molybdenum chromium silicide MoCr2Si6 [C222, #21] by DFT-LDA (remark: doubtful: it includes the strain energy of another functional's geometry) → formation energy -0.39 eV/atom
antifluorite Mg2Ge (111), d_slab = 18.4 Å by GGA-PBE (remark: doubtful: it includes the strain energy of another functional's geometry) → surface energy 0.57 J/m2
In3Al3Sb3PAs2 [Cm, #8] by GGA-PBE → energy of mixing from In3Al3P4As2 and In3Al3Sb4As2 in the Cm structure 21.49 meV/atom
alpha-MoO3 [Pnma, #62], two-dimensional crystal, number of layers: 2 by GGA-PBEsol → hole mass (harmonic mean over directions) 1.162 m_e
C40 TaGe2 (0001), d_slab = 17.9 Å by GGA-PBE → work function 4.50 eV
Ga2AlNAs2 (010) [Imm2, #44], d_slab = 3.8 Å by GGA-PBE → electron affinity 3.76 eV
Sb2SeTe2 [R3m], sheet, 3 layers by PBE+D3(BJ) → cleavage energy 0.52 J/m2
In8PSb7 [P1, #1], neutral phosphorus interstitial (P_i), 32-atom cell, chemical potentials of the pure elements by GGA-PBE (remark: doubtful: it includes the strain energy of another functional's geometry) → formation energy 2.18 eV
tin germanide Sn5Ge11 [Pmm2, #25] by GGA-PBE (remark: doubtful) → density of states within about 0.4 eV of the Fermi level 0.068 states/eV per atom
W2S3Te [Pmn21, #31] by PBE+D3(BJ) → formation energy -0.70 eV/atom
scandium indium gallium nitride ScInGa2N4 [P2/m, #10] by r²SCAN (remark: doubtful: it includes the strain energy of another functional's geometry) → formation energy -0.57 eV/atom
vanadium manganese boride VMnB4 [Pmmm, #47], neutral vacancy on the manganese sublattice (v_Mn), 24-atom cell, chemical potentials of the pure elements by PET-OMat-S (machine-learned potential) → formation energy 1.33 eV
Cd2MgZnS3Te [Pm, #6], neutral sulfur interstitial (S_i), 32-atom cell, chemical potentials of the pure elements by GGA-PBEsol → formation energy 1.20 eV
yttrium aluminum nitride YAl3N4 [Cmmm, #65] by GGA-PBE → density 4.626 g/cm³, mean distance to the nearest neighbour 2.093 Å, lattice constant a 6.141 Å, lattice constant b 8.571 Å, lattice constant c 3.081 Å, mean distance from Al to its 6 nearest neighbours 2.129 Å
ReSTe (001) [F-43m, #216], d_slab = 10.2 Å by GGA-PBE → surface energy 0.49 J/m2
copper antimonide Cu2Sb [P4/nmm, #129], neutral vacancy on the antimony sublattice (VSb), 24-atom supercell by AM05 → density of states within about 0.4 eV of the Fermi level 0.319 states/eV per atom
Cs2FI (100) [P4/mbm, #127], d_slab = 8.7 Å by GGA-PBEsol → mean distance to the nearest neighbour 3.025 Å, distance between the film's outermost nuclei 6.895 Å, shortest distance between two atoms 2.743 Å
TiSnSe4 [P2/m] by rVV10 → calculated band gap 0.00 eV
ZnCdSiGeO6 [R3, #146] by MACE-MPA-0 (machine-learned potential) → shear modulus (Hill average) 100.4 GPa, Young's modulus (Hill average) 255.4 GPa, elastic constant C11 389.4 GPa, elastic constant C12 156.8 GPa, elastic constant C13 85.26 GPa, elastic constant C33 286.8 GPa
NaSnSb [P63mc], neutral Sn vacancy, 24-atom cell, from the pure elements by r²SCAN (remark: doubtful) → formation energy 1.33 eV
scandium indium aluminum nitride ScInAlN3 [P3m1, #156], (11-20) surface plane, d_slab = 4.7 Å by GGA-PBEsol → surface energy 2.47 J/m2
Y2PN [P4/mmm, #123] by WC → elastic Debye temperature 503.6 K
titanium hafnium niobium carbide TiHf2NbC4 [C2/m, #12], (010) surface plane, d_slab = 4.8 Å by GGA-PBEsol → work function 3.83 eV
Si4C3Ge [P-43m, #215], boron at the silicon position (BSi), 1 of 32 replaced by DFT-LDA (remark: doubtful) → density of states within about 0.4 eV of the Fermi level 0.149 states/eV per atom